DFT results

PBEsol run on tetragonal CdAs2 (I4122, no. 98) (remark: doubtful: the gap is so narrow that the bands may be inverted) finished: mean electron effective mass = 0.20 m_e; vs measured: electron mass = 0.2 m_e